First-principles data

r²SCAN gives the potassium ruthenium iridium oxide KRuIrO6 (space group P312) a valence-band effective DOS at 300 K of 5.4e+19 per cm³, a ΔE to next VB (same spin) of 0.50 eV and a magnitude of the VBM offset between spin channels of 0.04 eV.

r²SCAN+U predicts that NiCo2SiO4 (space group Cm) has a valence-band effective DOS at 300 K of 1.4e+20 per cm³, a ΔE to next VB (same spin) of 0.54 eV and a magnitude of the VBM offset between spin channels of 1.03 eV.

r²SCAN+U predicts that WCrLaCaO6 (space group Pc) has a valence-band effective DOS at 300 K of 2e+20 per cm³, a ΔE to next VB (same spin) of 0.00 eV and a magnitude of the VBM offset between spin channels of 1.35 eV.

r²SCAN+rVV10 gives C17H16ClCuN3O2 (space group P21) a valence-band effective DOS at 300 K of 1.2e+21 per cm³, a ΔE to next VB (same spin) of 0.00 eV and a magnitude of the VBM offset between spin channels of 0.01 eV.

r²SCAN+U+rVV10 gives Cr3TeI7 (space group P3m1) a valence-band effective DOS at 300 K of 4.6e+19 per cm³, a ΔE to next VB (same spin) of 0.01 eV and a magnitude of the VBM offset between spin channels of 0.12 eV.

r²SCAN gives AmHF10B2 (space group P21/m) a valence-band effective DOS at 300 K of 8e+20 per cm³ and a ΔE to next VB (same spin) of 0.00 eV.

r²SCAN+rVV10 gives Gd2O2BrCl (space group P4mm) a valence-band effective DOS at 300 K of 1.4e+20 per cm³, a ΔE to next VB (same spin) of 0.00 eV and a magnitude of the VBM offset between spin channels of 0.01 eV.

r²SCAN+U gives the copper chromium oxide Cu2Cr2O7 (space group Fdd2) a valence-band effective DOS at 300 K of 1.4e+20 per cm³, a ΔE to next VB (same spin) of 0.00 eV and a magnitude of the VBM offset between spin channels of 0.70 eV.

r²SCAN gives Am3CmV4O16 (space group C222) a valence-band effective DOS at 300 K of 1e+21 per cm³, a ΔE to next VB (same spin) of 0.00 eV and a magnitude of the VBM offset between spin channels of 0.02 eV.

r²SCAN+rVV10 predicts that the indium protactinium iodide InPaI6 (space group C2/m) has a valence-band effective DOS at 300 K of 6.7e+19 per cm³ and a VB1–VB2 splitting of 0.72 eV.

r²SCAN+rVV10 gives the sodium cadmium uranium selenide Na2CdUSe4 (space group P2/m) a valence-band effective DOS at 300 K of 1.8e+20 per cm³, a ΔE to next VB (same spin) of 0.42 eV and a magnitude of the VBM offset between spin channels of 1.03 eV.

r²SCAN+rVV10 gives the barium cadmium neptunium sulfide Ba2CdNpS5 (space group Cmc21) a valence-band effective DOS at 300 K of 1.1e+20 per cm³, a ΔE to next VB (same spin) of 0.00 eV and a magnitude of the VBM offset between spin channels of 0.34 eV.